Calculated properties

- SnH2 (Fm-3m): PBE incompressibility 38 GPa
- Ge2 S3 Se1 (P3m1): MACE-MPA-0+D3(BJ) (machine-learned potential) (remark: doubtful: the cell is unstable against strain in DFT) incompressibility 40 GPa
- antifluorite dilithium telluride: PBE+D3(BJ) incompressibility 30 GPa
- Ge1 Si1 (Cm): Tersoff (force field) incompressibility 86 GPa
- Al2 Ti1 W1 (Cmmm): EAM (force field) incompressibility 117 GPa
- fcc aluminium: PBEsol+D3 incompressibility 87 GPa; vs experimental value: bulk modulus = 70 GPa (approximate)
- B5P2As2Sb (I-4m2): PET-OMAD-S+D3(BJ) (machine-learned potential) incompressibility 142 GPa
- BaPbZr2O6 (Pmm2): MACE-MPA-0 (machine-learned potential) incompressibility 137 GPa
- Al1 B1 N1 Sb1 (R3m): PET-OMat-S (machine-learned potential) incompressibility 105 GPa
- Hg6SeSTe4 (C222): PET-MAD-S 1.6+D3(BJ) (machine-learned potential) incompressibility 44 GPa
- Al4TeSe2S (P3m1): PBE+D3(BJ) incompressibility 30 GPa
- Hf1 Si8 Ti1 Zr2 (Amm2): PET-OMAD-S (machine-learned potential) incompressibility 129 GPa
- spinel cadmium indium selenide: r²SCAN incompressibility 61 GPa
- InTiCN (P4/mmm): SevenNet-0 (machine-learned potential) (remark: doubtful: it relaxed to a cell whose proportions differ from the given one's by over 8%) incompressibility 211 GPa
- Si1 Ti2 V1 (P4/mmm): PET-OMat-S (machine-learned potential) incompressibility 141 GPa
- As2 Ga5 P1 Sb2 (R3m): PET-OMAD-S (machine-learned potential) incompressibility 58 GPa
- Al1 Ga1 Sb2 (P3m1): PBEsol incompressibility 52 GPa
- Al2 Ni1 (Fm3̄m): PBEsol incompressibility 121 GPa
- Cd1 Sb4 Sn1 Tl2 (Cm): PET-OMAD-S (machine-learned potential) incompressibility 38 GPa
- O8 Ti1 V2 W1 (C2/m): PET-OMat-S (machine-learned potential) incompressibility 196 GPa
- NiCdInZn (P4mm): MACE-MPA-0 (machine-learned potential) incompressibility 76 GPa
- cubic Laves phase ZrZn₂: MACE-MPA-0 (machine-learned potential) incompressibility 97 GPa
- Au1 Be1 Sb1 (P6₃mc): PBEsol incompressibility 72 GPa
- Pd1 Pt1 Si1 (Pm): SevenNet-l3i5 (machine-learned potential) incompressibility 187 GPa